{"compound": "monoclinic Cl4FrK2Rb", "space_group": "P2/m, #10", "method": "DFT (r2SCAN)", "average bond length from Cl to its 6 closest atoms [Å]": 3.301}
{"compound": "monoclinic Cl4In2RbTl", "space_group": "P2/m, #10", "method": "DFT (PBEsol)", "average bond length from Cl to its 6 closest atoms [Å]": 3.179}
{"compound": "monoclinic Ag2ClI5Na4", "space_group": "C2/m, #12", "method": "DFT (PBEsol)", "average bond length from Cl to its 6 closest atoms [Å]": 2.980, "average bond length from I to its 6 closest atoms [Å]": 3.126}